First-principles data

- MnAu14Sn (P4/mmm, No. 123): r²SCAN ΔEf -0.04 eV/atom
- Zn2AgS4 (Fd-3m, No. 227): LDA density of states N(E) averaged over approximately EF ± 0.4 eV 0.846 states/eV per atom
- IrPt2PdSi4 (Pm), -2.4% uniaxial strain along [001], other dimensions held: PET-OMAD-S (machine-learned potential) energy difference ΔE with respect to the unstrained lattice 8.188 meV atom⁻¹, uniaxial stress (+ tensile, − compressive) -7.608 GPa
- carbon dioxide phase I, external pressure of 2 GPa: LDA (remark: doubtful: the pseudopotential, basis or grid may have caused an error) me* 4.67 mₑ
- Zr5Ge (P-62m): MACE-MPA-0 (machine-learned potential) min. optical phonon freq. at Γ (imag. as negative) 67.27 1/cm
- HfGeO4 (I-4m2), on the lattice of TiGeO4: GGA-PBEsol modulus of rigidity (Hill average) 36.10 GPa, E_Hill 103.9 GPa, elastic constant C11 484.4 GPa, elastic constant C12 194.7 GPa, elastic constant C13 230.5 GPa
- Cu2Pd5 (C2/m), on the lattice of Pt2Pd5: optPBE-vdW density of states N(E) averaged over approximately EF ± 0.2 eV 1.313 states/eV per atom
- NaGeBiTe3 (P3m1, No. 156), +2% [0001] uniaxial strain: DD-r2SCANH calculated smallest direct gap 1.522 eV
- Si2H2Cl4 (P21/c): rVV10 average volume per atom 22.3 Å³/atom
- Ba2CaTe3 (P-3m1, No. 164): r²SCAN theoretical density 4.828 g/cm3, nearest-neighbor distance averaged over all atoms 3.386 Å, a 4.830 Å, lattice constant c 11.88 Å, mean Te-site bond distance (CN = 6) 3.423 Å
- MnFe4Al3 (P4/mmm, No. 123), +1% [001] uniaxial strain: GGA-PBEsol maximum spin magnetic moment on a single atom 1.784 μ_B, uniaxial stress (+ tensile, − compressive) 2.237 GPa
- Rb3TaTe4 (I-43m, No. 217): MACE-MPA-0 (machine-learned potential) ΔEf -0.81 eV/atom